We ran hybrid DFT (HSE06) on an As vacancy near the heterointerface of In0.5Al0.5As grown pseudomorphically on In0.5Ga0.5As(001) (in the In0.5Al0.5As, 5.1 Å away from interface 1, site bonded to 2 aluminum and 2 indium atoms) (remark: one site in one model; one charge is only metastable; this method missed its lab check) and found that its vertical charge transition level above the In0.5Ga0.5As VBM (charge +1 → 0) is 1.25 eV, its E(q = 0, geometry of q = +1) − E(q = 0, relaxed geometry) is 0.41 eV, its vertical charge transition level above the In0.5Ga0.5As VBM (charge 0 → +1) is 0.42 eV, its E(q = +1, geometry of q = 0) − E(q = +1, relaxed geometry) is 0.42 eV and its mass-weighted distortion ΔQ (+1/0) is 6.5 amu^½ Å.